We ran HSE06 hybrid DFT on a slab cut parallel to the (100) plane of Ca2CuFeO3S (ca. 8 Å thick, outermost iron exchanged for aluminum) (remark: doubtful) and found that its ionisation energy is 4.21 eV.

We ran SevenNet-0 (machine-learned potential) on the N_C defect (next to 3 Hf and 3 V) in Hf2VC3 (space group #164) (1-in-12 replacement) and found that its substitutional energy is -1.85 eV.

Measurements on Nb2O5 (phase not stated) find a band gap of 3.49 eV. We ran GW (G₀W₀@r²SCAN) on Nb2O5 (space group P-1) and found that its calculated band gap is 3.74 eV.

We ran OFR2 on the Ru_Y defect (17-fold site) in YSi3 (space group #139) (1-in-8 replacement) (remark: doubtful: it includes the strain energy of another functional's geometry) and found that its substitutional energy is 2.47 eV.

When the (001) surface of Ti3Ni (space group Cmcm) (8.2 Å film) is calculated with DFT (PBEsol), the average DOS within approximately ±0.2 eV of the Fermi level is 1.479 states/eV per atom.

When a neutral Ca vacancy in RbCaCl3 (space group R3c) (40-atom cell) is calculated with r2SCAN meta-GGA, the total spin magnetic moment of the cell is 2 μ_B and the highest spin magnetic moment among all atomic sites is 0.236 μ_B.

We ran DFT (PBEsol) on the Fe_Cr defect in Cr2Pd9Zn (space group #123) (1-in-8 replacement) (remark: not the ground state) and found that its substitutional energy is -0.10 eV.

We ran PBEsol+D3(BJ) on InGeS3 (space group #162) and found that its calculated band gap is 0.92 eV.

We ran HISS on Zr4Ga2BC (space group #10) (remark: doubtful: it includes the strain energy of another functional's geometry) and found that its ΔH_mix relative to Zr2GaC (R-3m) and Zr2GaB (R-3m) is -6.383 meV atom⁻¹.

We ran HSE06+D3(BJ) on ZrHf2Se6 (space group #162) (remark: doubtful: it includes the strain energy of another functional's geometry) and found that its formation enthalpy is -1.53 eV per atom.

When the neutral V_Si defect (next to 5 Pt, 2 Si and 1 Ti) in TiPt3Si3Ge (space group #6) (32-atom supercell, referenced to the pure elements) is calculated with PET-OMat-S (machine-learned potential), the defect formation enthalpy ΔH_f is 0.78 eV.

We ran HSE06 hybrid DFT on TaNb2VN4(11-20) (space group #187) (5.8 Å slab) and found that its calculated band gap is 0.00 eV.

When CaZrGeO5 (space group P-1) is calculated with HSE06 hybrid DFT, the calculated max. energy gap near E_F is 5.675 eV and the calculated E_LUMO − E_HOMO is 5.675 eV.

We ran HSE06 hybrid DFT on Pd2NiTe4(010) (space group #12) (10.2 Å slab) (remark: doubtful: it includes the strain energy of another functional's geometry) and found that its surface energy per unit area is 0.45 J/m^2.

When the (100) surface of BeHg2Te3 (space group Cmc21) (6.5 Å film) is calculated with GAM, the electron affinity χ is 3.74 eV.

When NiBi3(010) (space group #62) (4.1 Å slab) is calculated with MACE-MPA-0 (machine-learned potential) (remark: doubtful), the surface energy per unit area is 0.44 J/m^2.

Experiment gives Ru2Ge3 (P-4c2) a band gap of 0.34 eV (high-temperature, thermal gap). When high-temperature Ru2Ge3 is calculated with MVS, the calculated max. energy gap near E_F is 0.371 eV and the calculated E_LUMO − E_HOMO is 0.371 eV.

When the neutral Vac_Si defect in Ta2VC2Si (space group #107) (30-atom supercell, referenced to the pure elements) is calculated with r2SCAN meta-GGA, the defect formation enthalpy ΔH_f is 1.24 eV.

We ran GW (G₀W₀@r²SCAN) on the Se_Te defect (site 3 of 6) in CdHg3Zn2Te6 (space group #6) (1-in-12 replacement) and found that its calculated max. energy gap near E_F is 0.477 eV and its calculated E_LUMO − E_HOMO is 0.477 eV.

When Ru3As2 (space group #164) is calculated with N12, the average DOS within approximately ±0.4 eV of the Fermi level is 0.729 states/eV per atom.

We ran PET-OMat-S (machine-learned potential) on Al substituting for Ga in Ga2S3 (space group I41md) (1 in 16) and found that its substitutional energy is -0.97 eV.

We ran r2SCAN meta-GGA on Ba substituting for La (site 2 of 2) in La3Y12Sc (space group P4/mmm) (1 in 6) (remark: doubtful: it includes the strain energy of another functional's geometry) and found that its substitutional energy is 0.90 eV.

We ran HSE06+D3 on Sb4As2TeS3 (space group #8) and found that its a-axis lattice constant is 11.01 Å, its lattice parameter b is 3.998 Å, its unit-cell parameter c is 12.73 Å, its ρ is 5.554 g/cm3, its average distance from each atom to its closest neighbor is 2.501 Å and its cell angle beta (conventional cell) is 113.3 degrees.

We ran r²SCAN+rVV10 on the Mg_Li defect in LiNb3O8 (space group #8) (1-in-4 replacement) (remark: doubtful: it includes the strain energy of another functional's geometry) and found that its substitutional energy is -1.14 eV.